- HBr/Au(111), clean surface, coverage 0.86 per nm², intact: r2SCAN+rVV10 (remark: the real surface's reconstruction is left out) deformation energy of the surface 0.00 eV, deformation energy of the adsorbate 0.03 eV, interaction energy of the deformed adsorbate and surface -0.36 eV, nonlocal dispersion term of the adsorption energy -0.18 eV, zero-point energy change on adsorption 0.00 eV, highest harmonic wavenumber of the adsorbate 2010 cm-1
- vitreous ZnSnO3, reaction Zn-O + HF → Zn-F + H-O of one molecule with one Zn-O bond, lowest found in a search over such bonds: PBE0-D3(BJ) on r2SCAN+rVV10 geometries (remark: the same calculation in r2SCAN+rVV10 missed its lab check on reaction energies; a learned potential made the glass; the search is unsure in glasses with a metal; the attacked bond doesn't fully break; includes a lasting rearrangement of the glass) reaction energy (from the free gas and the empty glass, negative if favourable) -1.65 eV
- ZrN (zirconium nitride) (#225), bismuth-on-nitrogen substitution, rich limits set by the pure elements or spontaneous vacancies, ignoring other compounds: r2SCAN meta-GGA (remark: not checked against measurements) solution energy (Zr-rich, Bi from bulk Bi) 7.97 eV, solution energy (N-rich, Bi from bulk Bi) 10.18 eV
- Ir (iridium) (#225), tin impurity atom on the (111) facet, unreconstructed, with the B step (close-packed, with a triangular microfacet), on the vicinal (332) surface with terraces 12.5 Å wide, one Sn per 8.1 Å of step, with Sn in place of a top-layer Ir atom in the terrace's middle: DFT (PBEsol) (remark: converged only to about 0.04 eV) change in the work function from the clean surface's -0.19 eV